Simulation summary

* Ta3Ga2C2 (R-3m): DFT (r2SCAN) formation energy -0.5 eV per atom
* KZr2TaON3 (R3m): DFT (PBEsol) magnetic moment 0.0 μB per atom
* B7Ba3KO24Si5 (P3, No. 143): DFT (r2SCAN) formation energy -2.9 eV per atom
* Sc3WRu4 intermetallic (Im-3m, No. 229): DFT (r2SCAN) formation energy -0.5 eV per atom
* C4S14Sc3Ta8Tl2 (P-3, No. 147): DFT (r2SCAN) volume 22 Å³ per atom
* CePt3 intermetallic (Pm-3m, No. 221): DFT (PBEsol) bulk modulus 200 GPa
* indium aluminum antimonide InAl2Sb3 (P3m1, No. 156): DD-r²SCANH with spin-orbit coupling theoretical band gap 1.3 eV
* praseodymium nickel germanide PrNiGe2 (Cmcm, No. 63), (110)-oriented surface, spin polarization neglected: DFT (r2SCAN) work function 3.1 eV
* cobalt rhodium aluminum germanide CoRhAlGe2 (P3m1, No. 156): DFT (r2SCAN) shear modulus 58.9 GPa, Young's modulus 157 GPa
* ordered CdTe0.5Se0.5 (Pmc2_1, No. 26): hybrid DFT (HSE06) theoretical least direct gap 1.39 eV, theoretical band gap with spin-orbit coupling 1.20 eV, density 5.58 g/cm³, energy above competing phases 12 meV/atom
* ScTaN2 (P63/mmc): DFT (r2SCAN) density 9.83 g/cm³, cohesive energy 7.26 eV/atom, states at Fermi level 0.007 per eV per atom
* nickel zinc tin germanide Ni12Zn9Sn2Ge (P-3m1, No. 164): DFT (r2SCAN) magnetic moment 0.0 μB per atom
* ordered In0.5Al0.5F3 (Fm-3m, No. 225): hybrid DFT (HSE06) theoretical band gap 7.5 eV
* calcium zinc oxide Ca15ZnO16 (I4_1/amd, No. 141): r²SCAN0 magnetic moment 0.0 μB per atom
* NO4Ti4 (I4/m, No. 87), face: (0 0 1): DFT (r2SCAN) mean surface energy of the equilibrium shape 1.40 J/m², share of the equilibrium shape on its main form of face 57 %, flatness of the equilibrium shape 1.18, elongation of the equilibrium shape 1, sphericity of the equilibrium shape 0.85, formation energy of a 5 nm particle -2.639 eV per atom
* BHS (R3m, No. 160): the RPA on two polymorphs (on r²SCAN's orbitals) energy above the other structure by the RPA 29 meV per atom
* Al8CdGa8Mg6MnO32 (P1, No. 1): DFT (r2SCAN) shear modulus 109 GPa, Young's modulus 278 GPa
* scandium zirconium carbide ScZr3C3 (C2/m, No. 12): r²SCAN+rVV10 energy above competing phases -2 meV/atom, cohesive energy 7.38 eV/atom, states at Fermi level 0.33 per eV per atom
* lanthanum bismuth tungsten oxide LaBiW2O9 (C2/c, No. 15): DFT (r2SCAN) shear modulus 20 GPa, Young's modulus 50 GPa
* thallium niobium vanadium oxide TlNbV2O8 (P2_1/m, No. 11): DFT (r2SCAN) formation energy -2.4 eV per atom
* aluminum tantalum molybdenum oxide AlTaMoO6 (P2_1/c, No. 14): r²SCAN+rVV10 largest atomic moment 0.43 μB, magnetisation 0.00 T, lead of parallel spins over the best other order -28 meV per magnetic atom
* STe4Y4(101) surface (I4/m, No. 87): DFT (r2SCAN) surface energy 0.6 J/m²
* O48Sr16TeTi15 (Fm-3m, No. 225): hybrid DFT (HSE06) formation energy -3.2 eV per atom
* thorium telluride ThTe2 (P-3m1, No. 164): r²SCAN+D4 volume 41 Å³ per atom
* SnCl2 (P-3m1), (0001) surface: r²SCAN+rVV10 surface energy 0.1 J/m²
* BaBeCa7Mn15P16 (Cm, No. 8): DFT (r2SCAN) shear modulus 45 GPa, Young's modulus 110 GPa
* Ag3O7Si2Y (P6_3/m, No. 176): hybrid DFT (HSE06) theoretical least direct gap 2.96 eV
* Bi31TcAs16TeS31 (Pm): r²SCAN+rVV10 shear modulus 21 GPa, Young's modulus 53 GPa
* strontium magnesium bismuth iodide SrMgBiI (P-3m1, No. 164): hybrid DFT (HSE06) theoretical least direct gap 1.94 eV, theoretical band gap with spin-orbit coupling 1.26 eV
* K2SeS4 (P212121): HSE06+D3 volume 26 Å³ per atom
* Lu7HfW11SbO48 (P1): DFT (r2SCAN) volume 20 Å³ per atom
* As2GeK2(010) surface (Ibam, No. 72): r²SCAN+rVV10 semilocal ionisation energy 3.07 eV, semilocal electron affinity 2.01 eV